First-principles data

When a C atom (bonded to 2 H, N and C; one of 6 alike) of intact adsorbed Al(NEt2)3 on (101) surface of α-cristobalite SiO2 with a single-silanol density of 4.9 nm⁻² (adsorbed at an areal density of 0.61/nm²) is calculated with r2SCAN ΔSCF on r2SCAN+rVV10 geometries (remark: not checked against measurements; at best metastable, as a reacted form is lower), the core-level C 1s binding-energy shift (relative to C bonded to 2 H, N and C in gaseous Al(NEt2)3) is -0.06 eV, the initial-state part of the C 1s shift (relative to C bonded to 2 H, N and C in gaseous Al(NEt2)3) is 0.48 eV and the final-state (screening) part of the C 1s shift (relative to C bonded to 2 H, N and C in gaseous Al(NEt2)3) is -0.54 eV.